First-principles data

* Ge-Si bond-breaking step in wet etching of SiGe (modeled by the Ge(SiH₃)(OH)₂-SiH₃ cluster) by liquid water, in neat water with 6 additional explicit waters, direct route without adduct formation: B3LYP-D4/C-PCM (remark: this method missed its lab check; ωB97M-V's barriers for Ge and SiGe are far above those from measured etch rates) Gibbs free energy rise ΔG (25 °C, between the two barrier-defining points of ωB97M-V) 154.7 kJ mol⁻¹
* uncovered (101̄0) surface of hexagonal wurtzite-type ZnO, ordered monolayer of the carboxylic acid C8H8O2 (R-COOH → RCOO* + H*, R = benzyl, H* on a surface anion), coverage 2.98 molecules nm⁻², 1 per surface cell: rev-vdW-DF2 mean number of surface anchoring bonds 2 per molecule, average O–Zn bond length (molecule–surface) 2.01 Å
* a-In-Ga-O (cation ratio In:Ga = 1:2), Ga atom (neighbours O at 1.84, 1.88, 1.95 and 1.97 Å; H at 1.80 Å; nearest metal Ga at 2.76 Å; 1.8 Å from the defect) at interstitial H (charge -1; as H on metal; nearest metals Ga at 1.8 Å, In at 2.0 Å, In at 2.1 Å, Ga at 3.0 Å and Ga at 3.6 Å): r2SCAN (remark: not checked against measurements; a learned potential made the glass; usually not the lowest form at this charge; without the cell's charged background, about 0.2 eV higher per unit of positive charge; with the core hole its sign may differ) Ga 1s binding energy shift without final-state effects, relative to the Ga average in the defect-free film 0.20 eV, initial-state chemical shift of the Ga 1s XPS binding energy from the same atom's defect-free value 0.02 eV
* added fluorine atom in amorphous Ta₅₀Si₂₀N₃₀, avg. over cells, w/o ZPE: r2SCAN (remark: not checked against measurements; a most stable site has a host atom moved to another place, and a lower one may have been missed; the glass itself settled at a site, which makes this unsure; a learned potential made the glass) energy of solution per solute atom at the most favorable site with respect to gas-phase F₂ -3.43 eV
* amorphous InGaZnO_x (In/Ga/Zn molar ratio 5/1/3), O atom (bonded to 2 In and 2 Zn; 2.92 Å from the defect) at an O vacancy holding one H (charge +1; as H on metal; the missing O was bonded to 4 In; nearest metals In at 2.0 Å, In at 2.0 Å, In at 2.3 Å, In at 3.6 Å and In at 3.6 Å): r2SCAN (remark: not checked against measurements; a learned potential made the glass; without the cell's charged background, about 0.2 eV higher per unit of positive charge; with the core hole its sign may differ) O 1s binding energy shift without final-state effects, relative to the O average in the defect-free film 0.04 eV, initial-state chemical shift of the O 1s XPS binding energy from the same atom's defect-free value 0.10 eV
* reaction Al(EtCp)* → Al* + (EtCp)* on Al-terminated NiAl(100): harmonic transition-state theory on rev-vdW-DF2 (remark: this method missed its lab check on barriers; the barrier may be far too high, as the path may not begin at the reactant's lowest pose) common logarithm of the rate constant of the back reaction in s⁻¹ per site, at 300 °C and unit coverages -0.5, reactive sticking coefficient at 300 °C (log10) 0.0
* hexagonal niobium nitride NbN [P6̄m2], Auᵢ diffusion: PBEsol on r²SCAN geometries (remark: not checked against measurements) migration energy in the (001) plane 2.26 eV, migration energy for three-dimensional diffusion 3.27 eV, solution energy at the highest saddle point, relative to bulk Au 15.29 eV, true interstitial energy above the ground-state configuration on a host lattice site 1.29 eV, activation energy for migration as a true interstitial, with no stop on a host atom's site 1.98 eV
* B20 RuSi, silver interstitial (Agᵢ): HSE06 (remark: a lower state may be missing; the guest may have taken a host atom's site; this method missed its lab check) max. stable charge state q 1 e
* a-InGaZnO₄ surface at a coverage of 6.9 OH/nm², band of the antisymmetric deformation of CH3 bonded to Ga (2 modes per cell) at the reacting site after the step O-GaMe2* + H2O → O-GaMe(OH)* + CH4 (earlier: GaMe3 binds at O-H and loses Me as CH4), A_cell = 1.2 nm²: PBEsol (remark: not checked against measurements; one small patch, and a learned potential made the glass; the product may have lower forms; rough, from few k-points) sum of the two in-plane components of the infrared intensity per cell 3.4 km/mol
* amorphous In-Ga-Zn oxide (In:Ga:Zn = 2:1:2), O atom (bonded to 1 In, 2 Ga and 1 Zn at 1.92 to 2.35 Å), defect-free, quenched sample 5: LAK on r²SCAN geometries (remark: such values missed their lab check; a learned potential made the glass) ¹⁷O quadrupole coupling C_Q (eQV_zz/h) 2.27 MHz
* Si(111), with one H on each top Si atom, etch step (*Si)3Si• + ClF3(g) → (*Si)3SiF + ClF2(g) (the dangling bond taking F from ClF3), 1.15 nm² cell: rev-vdW-DF2//r²SCAN+rVV10 (remark: not checked against measurements; a structure isn't fully relaxed; other bonds change too) energy of reaction for infinitely separated reactants and products -3.60 eV
* 4H-SiC [P63mc], Ge on Si's site next to interstitial F, 4H polytype, charge -1, on the Si site with 4 C at 1.88 to 1.89 Å, atom: F with 3 Si at 1.87 Å and 6 C at 2.27 to 2.30 Å, part of the defect: HSE06 ΔSCF on r²SCAN geometries (remark: such values missed their lab check, which had only other elements) ΔE_B(F 1s) relative to F_C (q = +1) -2.79 eV
* Si₃N₄ on polar GaN surfaces, Si atom (bonded to 3 N at 1.77 to 1.85 Å; 0.0 Å from the defect's centre; 5.2 Å into the amorphous Si3N4 from the interface at the N face (000-1) of GaN) at a Si dangling bond (backed by three N) (charge -1; 5.2 Å into the amorphous Si3N4 from the interface at the N face (000-1) of GaN) in a stack: HSE06 ΔSCF (remark: atoms' shifts narrowly missed their lab check; one small model of the interface; the frozen core made Si's shifts 12% too large in test molecules) ΔE_B(Si 2p) relative to the same atom in the defect-free system -1.85 eV
* bare anatase TiO2(101), Si atom (bonded to 2 N and 2 C) of intact adsorbed SiMe2(NMe2)2, coverage 0.86 per nm²: HSE06 ΔSCF on r²SCAN+rVV10 geometries (remark: its lab check passed, but had no case like this) BE(Si 2p3/2) relative to E_vac of the surface prior to adsorption (single-line experimental calibration) 107.06 eV
* amorphous In-Ga-Zn oxide (In:Ga:Zn = 1:4:1), O atom (bonded to 1 In and 2 Ga; 2.83 Å from the defect) at an O vacancy (charge 0; the missing O was bonded to 3 Ga; nearest metals Ga at 1.4 Å, Ga at 1.7 Å, Ga at 2.4 Å, Ga at 3.5 Å and In at 3.6 Å): r2SCAN (remark: not checked against measurements; a learned potential made the glass; with the core hole its sign may differ) O 1s binding energy shift without final-state effects, relative to the O average in the defect-free film -0.31 eV, initial-state chemical shift of the O 1s XPS binding energy from the same atom's defect-free value -0.22 eV
* wurtzite AlN, hydrogen–zinc complex (Hᵢ–Zn_Al), total spin moment of 1 μB in the +1 charge state and 0 μB in the 0 charge state: DD-r²SCAN + one-dimensional multiphonon theory with HSE06 coupling (remark: other routes probably dominate; such values missed their lab check badly, and real capture can be far faster) direct NMP hole capture cross section, 300 K, charge state 0 1.3e-16 cm²